SmMo2O7F [P2/c] by DFT-r2SCAN => energy separation between the two highest valence bands 0.00 eV
CsAlP2Se6S [C2] by r2SCAN+rVV10 => energy separation between the two highest valence bands 0.09 eV
RbTlTeSe4 [Cm] by r2SCAN+rVV10 => energy separation between the two highest valence bands 0.38 eV
AgIn5S8 [C2] by r2SCAN+rVV10 => energy separation between the two highest valence bands 0.07 eV
C4H7N7O4 [P-1] by r2SCAN+rVV10 => energy separation between the two highest valence bands 0.00 eV
SrSnB12 [Fm-3m] by DFT-r2SCAN => energy separation between the two highest valence bands 1.16 eV
ZnSb2O(PO4)2 [P212121] by DFT-r2SCAN => energy separation between the two highest valence bands 0.00 eV
Er2ZrS5 [Pnma] by DFT-r2SCAN => energy separation between the two highest valence bands 0.10 eV
C8H8OS [P21/c] by r2SCAN+rVV10 => energy separation between the two highest valence bands 0.00 eV
CaSiO3 [C2/m] by DFT-r2SCAN => energy separation between the two highest valence bands 0.01 eV
LiSb3O4Br2 [Amm2] by DFT-r2SCAN => energy separation between the two highest valence bands 0.57 eV
PbUO4 [C2/c] by DFT-r2SCAN => energy separation between the two highest valence bands 0.26 eV
CaAu2S2 [I41/amd] by DFT-r2SCAN => energy separation between the two highest valence bands 0.00 eV
Na2CuH3 [Cmce] by DFT-r2SCAN => energy separation between the two highest valence bands 0.03 eV
ZnSnSbP [Cc] by r2SCAN+rVV10 => energy separation between the two highest valence bands 0.08 eV
alpha-BaAlF5 by DFT-r2SCAN => energy separation between the two highest valence bands 0.00 eV
Cs3Na3MgBr8 [R-3m] by r2SCAN+rVV10 => energy separation between the two highest valence bands 0.00 eV
LiAgTe [F-43m] by DFT-r2SCAN => energy separation between the two highest valence bands 0.00 eV
C14H19NO2 [P21] by r2SCAN+rVV10 => energy separation between the two highest valence bands 0.17 eV
CaSO4 [Pmn21] by DFT-r2SCAN => energy separation between the two highest valence bands 0.00 eV
Ag4TiTe4 [I-42m] by r2SCAN+rVV10 => energy separation between the two highest valence bands 0.02 eV
ordered LiBa0.5Ca0.5P [P-3m1] by DFT-r2SCAN => energy separation between the two highest valence bands 0.18 eV
SrZnF4 [I4/mcm] by DFT-r2SCAN => energy separation between the two highest valence bands 0.00 eV
Ge2B2O5 [P1] by DFT-r2SCAN => energy separation between the two highest valence bands 0.17 eV
Zr3O3N2 [Cmcm] by DFT-r2SCAN => energy separation between the two highest valence bands 0.02 eV
Fr2LuInI6 [Fm-3m] by r2SCAN+rVV10 => energy separation between the two highest valence bands 1.16 eV
Na4SrBr6 [Cmcm] by r2SCAN+rVV10 => energy separation between the two highest valence bands 0.00 eV
Sr6Te5Se [C2/m] by r2SCAN+rVV10 => energy separation between the two highest valence bands 0.00 eV
LuScO3 [Pnma] by DFT-r2SCAN => energy separation between the two highest valence bands 0.00 eV
KAlPH [P63mc] by DFT-r2SCAN => energy separation between the two highest valence bands 0.00 eV
Ba2MgSe3 [Pnma] by r2SCAN+rVV10 => energy separation between the two highest valence bands 0.00 eV
C12H26N6O8 [P-1] by r2SCAN+rVV10 => energy separation between the two highest valence bands 0.01 eV